crystal  symmetry  theory  remark  result
Pb$_{4}$Bi$_{5}$Te$_{5}$  Imm2  r²SCAN+rVV10  -  calculated bandgap energy 0.00 eV
Zn$_{2}$Be$_{3}$GeSi$_{4}$N$_{10}$  Pmc2$_{1}$  HSE06  -  calculated minimum direct band gap 4.91 eV; mass density 4.34 g cm⁻³
Ba$_{3}$SiO$_{5}$  I4/mcm  r²SCAN+rVV10  -  bulk elastic modulus 88 GPa
Ca$_{2}$MgMoO$_{6}$  P2$_{1}$/c  fully quasi-harmonic phonons in HSE06 (with r²SCAN's k-mesh correction)  -  directionally averaged coefficient of linear thermal expansion at 300 K from HSE06 within the full quasiharmonic approximation 11.0 ppm/K
CaAu2Ge2  I4/mmm  r2SCAN  -  formation energy from the elements -0.46 eV/atom
Ag2Cd3Br8  R-3m  HSE06  -  calculated bandgap energy 3.06 eV
(201)-oriented CuNO$_{3}$ surface  Cc  r²SCAN+U+rVV10  may be polar  γ$_{surf}$ 0.73 J m⁻²
(10$\bar{1}$2)-oriented NiAs-type VP surface  -  r2SCAN  -  γ$_{surf}$ 1.82 J m⁻²
Ag$_{2}$PbP$_{2}$  Cmcm  r2SCAN  -  calculated bandgap energy 0.00 eV
Cs2La4Th2Ge5Se7  P1  PBEsol  -  mass density 5.87 g cm⁻³; formation energy with respect to competing phases 136 meV/atom
NaMg$_{2}$GaTe$_{4}$  Pnma  HSE06  -  calculated minimum direct band gap 2.50 eV; calculated E$_{gap}$ with SO coupling 2.10 eV
Ba$_{4}$Cu$_{5}$Ag  R3m  r2SCAN  -  volume per atom 30.0 Å^3/atom